According to rev-vdW-DF2, the band of the bend of OH bonded to Hf and Si (one mode per cell) at the reacting site after the step O-H* + HfCl4 → O-HfCl3* + HCl on Si(100)-2×1 saturated with one OH and one H per dimer (OH groups aligned on one side of the row) (1.2 nm² supercell) (remark: the product may have lower forms) has a harm. freq. of 1030 cm⁻¹.